Within HSE06 hybrid DFT, CrNbF6 (P-1) is found to have a calculated minimum direct band gap of 2.56 eV.